Within r2SCAN+D3(BJ), F substituting for O in CaCuO2 [P4/mmm] (1 in 16) is found to have a substitution energy of -1.31 eV.

Pb at the In position (Pb_In) (site 2 of 3) in ordered In0.5Ga0.5N [Pm, #6] (substituted fraction x = 1/6) was studied in r2SCAN+SOC (remark: doubtful: it includes the strain energy of another functional's geometry), where its substitution energy equals 2.52 eV.

Within DFT (r2SCAN), Pb at the Sn position (Pb_Sn) in Ba3MnSn2O9 [P-3m1, #164] (substituted fraction x = 1/4) (remark: doubtful: it includes the strain energy of another functional's geometry) is found to have a substitution energy of 2.83 eV.

Pt at the Ni position (Pt_Ni) in Hf4NiSi [I422, #97] (substituted fraction x = 1/4) was studied in PET-OMat-S (machine-learned potential), where its substitution energy equals -1.36 eV.